With DFT-r2SCAN, we obtain for SnTi2PbO6 [Amm2] a volume of 13.4 Å³ per atom.
Calculations on Ti4TaO8 [C2/m] with r2SCAN+U+rVV10 yield a volume of 12.0 Å³ per atom.
Calculations on CdAlSbTe [R3m] with r2SCAN+rVV10 yield a volume of 31.7 Å³ per atom.
With DFT-r2SCAN, we obtain for SnSr2O4 [P42/ncm] a volume of 14.9 Å³ per atom.
With DFT-r2SCAN, we obtain for CuTi2N [P63/mmc] a volume of 12.4 Å³ per atom.
Calculations on InNi6Y12 [Im-3] with r2SCAN+rVV10 yield a volume of 23.9 Å³ per atom.
With DFT-r2SCAN, we obtain for PtPbSb [P2/m] a volume of 25.1 Å³ per atom.
Calculations on Sr2Zn3P2O14Te2 [P21/c] with r2SCAN+rVV10 yield a volume of 13.4 Å³ per atom.